Q: What does HSEsol give for cubic BiRhTe [P2_13]?
A: The volume is 22.5 Å³/atom.